Calculated properties

crystal & space group & case & method & result \\
\hline
moschelite (mercurous iodide) & - & under 3 GPa & GW (G₀W₀@PBE) & theoretical smallest valence-to-conduction band gap at the same k-point 2.328 eV \\
GaBN$_{2}$ & R3m & under 20 GPa & r2SCAN & cell length a 2.816 Å; unit cell dimension c 14.06 Å; volumetric mass density 5.597 g/cm³; average nearest-neighbor distance 1.619 Å; d$_{min}$(B–first shell) 1.474 Å; longest B bond length in the first coordination shell 1.474 Å \\
PZT 50/50 & I4mm & +1% equibiaxial strain in (100) & PET-OMAD-S (machine-learned potential) & E$_{strained}$ − E$_{unstrained}$ 1.644 meV per atom; average in-plane stress (σ$_{xx}$ + σ$_{yy}$)/2 (tensile > 0) 1.915 GPa \\
zirconium titanium niobium nitride (Zr$_{2}$TiNbN$_{4}$) & Pmmm & - & AM05 & formation energy -1.82 eV/atom \\